{"formula": "RbKTe2", "sg": "Pmc21", "xc": "r2SCAN+rVV10", "magnetic moment [Bohr magnetons per atom]": 0.00}
{"formula": "Nb2In7C", "sg": "R3m", "xc": "r2SCAN", "width of the hyperbolic energy window [eV]": 0.00, "metric chroma (C*)": 2, "lightness index L*": 91, "red–green coordinate a*": -2, "colour coordinate b*": 1, "lowest principal plasma energy [eV]": 3.21}
{"formula": "CeIrPN", "sg": "P4/nmm", "xc": "r2SCAN", "calculated band gap E_g [eV]": 0.00}
{"formula": "GdCo3B2", "sg": "P6/mmm", "xc": "r2SCAN", "remark": "the magnetic order is undecided", "absolute spin polarisation at the Fermi level [%]": 15}
{"formula": "Nb3Ga2", "sg": "P4/mbm", "xc": "r2SCAN, for the best-conducting or the mean polarisation", "lowest plasmon energy ħω_p (highest-conductivity or averaged polarization) [eV]": 19.08}
{"formula": "K3AuPo2", "sg": "R-3c", "case": "gap: own, wavelength: 589, thickness: 500", "xc": "r2SCAN+rVV10", "Δn(589 nm)": 1.386}
{"formula": "Ba2BiNbO6", "sg": "R-3", "xc": "r2SCAN+rVV10", "static dielectric constant ε_0": 191.3}
{"formula": "NaOH", "sg": "Pbcm", "xc": "HSE06", "static dielectric constant ε_0": 10.5}
{"formula": "Mg3ZrHg5", "sg": "I4mm", "xc": "r2SCAN+rVV10", "heat of formation [eV per atom]": -0.22}
{"formula": "SbBO3", "sg": "Cc", "xc": "r2SCAN", "static dielectric constant ε_0": 6.2}
{"formula": "PtBr2F2", "sg": "Cmmm", "xc": "HSE06", "calculated minimum direct band gap [eV]": 1.90}
{"formula": "Ni2SbTe2", "sg": "P63/mmc", "xc": "r2SCAN+rVV10", "solar absorptance α_s (flat surface) [%]": 41, "plasmonic FOM (−Re ε/Im ε) at 633 nm": 0.07, "optical reflectance for 633 nm light [%]": 59, "daylight transmittance at a film thickness of 10 nm [%]": 21, "variation of reflectance R with polarisation at 633 nm [points]": 10, "principal plasma energy ratio ħω_p,mid/ħω_p,max": 1}
{"formula": "AcPtSi3", "sg": "I4mm", "xc": "phonons alone in r2SCAN, at 300 K", "r2SCAN electron mean free path at 300 K [nm]": 11.3}
{"formula": "LiRu", "sg": "Pm-3m", "xc": "r2SCAN", "calculated band gap E_g [eV]": 0.00}
{"formula": "hexagonal ZrO", "xc": "r2SCAN", "energy release (−ΔE) for reaction with water ice [eV per molecule]": 3.78}
{"formula": "LiAuO2", "sg": "C2/m", "xc": "HSE06", "calculated band gap E_g [eV]": 2.97}